{"compound": "AlGaIn2O6", "space_group": "Cm, No. 8", "system": "-1.2% uniaxial strain along [100]", "method": "DFT (PBE)", "lattice parameter a [angstrom]": 12.18, "cell length b [angstrom]": 3.171, "cell parameter along the c axis [angstrom]": 6.484, "ρ_calc [g/cm3]": 5.829, "⟨dNN⟩ [angstrom]": 1.957, "shortest bond length from In to its first coordination sphere [angstrom]": 2.007}
{"compound": "Pt3NiGe2Si2", "space_group": "Pm", "system": "+3% biaxial strain in the (001) plane", "method": "DFT (PBEsol)", "lattice parameter a [angstrom]": 5.745, "cell length b [angstrom]": 3.670, "cell parameter along the c axis [angstrom]": 5.769, "ρ_calc [g/cm3]": 11.54, "⟨dNN⟩ [angstrom]": 2.415, "shortest bond length from Pt to its first coordination sphere [angstrom]": 2.438}